DFT results

We ran DFT-r2SCAN on MnRuPdGa (F-43m) and found that its largest magnetic moment from the spin density integrated over an atomic sphere is 3.84 μ_B.
We ran DFT-r2SCAN on MgMnAu4 (P4/mmm) and found that its largest magnetic moment from the spin density integrated over an atomic sphere is 4.20 μ_B.
We ran DFT-r2SCAN on Y3MnAlS7 (P6_3) and found that its largest magnetic moment from the spin density integrated over an atomic sphere is 4.18 μ_B, its mean spin-splitting energy over the uppermost 1 eV of the occupied bands is 0.015 eV, its mean spin-splitting energy over the first 1 eV of the unoccupied bands is 0.022 eV and its energy by which the best altermagnetic configuration is favored over the best non-altermagnetic one is 0.1 meV per magnetic atom.
We ran DFT-r2SCAN on FePd6Sn (P4/mmm) and found that its largest magnetic moment from the spin density integrated over an atomic sphere is 3.62 μ_B.
When RuZn3 (I4/mmm) is calculated with DFT-r2SCAN, the largest magnetic moment from the spin density integrated over an atomic sphere is 0.72 μ_B.
When SrFeF5 (C2/c) is calculated with r2SCAN+U, the largest magnetic moment from the spin density integrated over an atomic sphere is 4.04 μ_B, the mean spin-splitting energy over the uppermost 1 eV of the occupied bands is 0.019 eV, the mean spin-splitting energy over the first 1 eV of the unoccupied bands is 0.004 eV and the energy by which the best altermagnetic configuration is favored over the best non-altermagnetic one is 0.0 meV per magnetic atom.
When Ca2FeO3Br (P4/nmm) is calculated with r2SCAN+U+rVV10, the largest magnetic moment from the spin density integrated over an atomic sphere is 3.76 μ_B.
We ran r2SCAN+U on NiF2 (Pbcn) and found that its largest magnetic moment from the spin density integrated over an atomic sphere is 1.75 μ_B, its mean spin-splitting energy over the uppermost 1 eV of the occupied bands is 0.036 eV, its mean spin-splitting energy over the first 1 eV of the unoccupied bands is 0.031 eV and its energy by which the best altermagnetic configuration is favored over the best non-altermagnetic one is 4.3 meV per magnetic atom. Experimentally, NiF2 (tetragonal, P42/mnm) has an ordered moment of 2 μB (for Ni, 23 K).